[hybrid DFT (HSE06)] tetragonal S2Si [I-42d, tetragonal]: calculated widest DOS gap near the Fermi level EF = 4.227 eV, calculated energy of the lowest unoccupied state relative to the highest occupied state = 4.227 eV